Simulation summary

We ran r²SCAN+rVV10 on the band of the C-H stretch of CH bonded to two C and O (one mode per cell) at the reacting site after the step O-AlMe(OiPr)* + H2O → O-Al(OH)(OiPr)* + CH4 (earlier: AlMe2(OiPr) monomer binds at O-H and loses Me as CH4) on amorphous InGaZnO4 with 6.9 OH/nm² (1.2 nm² per periodic cell) (remark: not checked against measurements; one small patch, and a learned potential made the glass; the product may have lower forms) and found that its surface-normal component of the infrared intensity per cell is 1.5 km/mol. We ran HSE06 ΔSCF on r²SCAN+rVV10 geometries on a C atom (in C2H3O2; bonded to 3 H and C) of reacted acetic acid (split into C2H3O2 (on C) and H (on C)) on diamond(100)-2×1, clean, symmetric-dimer model (coverage = 0.99/nm2) (remark: not checked against measurements; other products may be lower) and found that its C 1s core-level shift (CLS) from the line of C with bonds to 3 H and to C in gas-phase AcOH is -1.26 eV. We ran B2GP-PLYP-D3(BJ)//ωB97X-D3(BJ) on the gas-phase dissociation FeCpEt(CO)2 → FeEt(CO)2 + Cp (remark: not checked against measurements; spin-contaminated) and found that its energy required to break the bond at T = 0 K is 3.60 eV. When a complex of substitutional P on the C site and substitutional vanadium on the Si site in 4H-SiC (most stable geometry for each charge state) is calculated with DD-r²SCAN (remark: not checked against measurements), the charge-state transition level (+1/0) referenced to the VBM is 1.64 eV, the linear pressure coefficient of ε(+1/0) − E_VBM is 12 meV/GPa and the d(EC − ET)/dp, +1/0 level is -9 meV/GPa.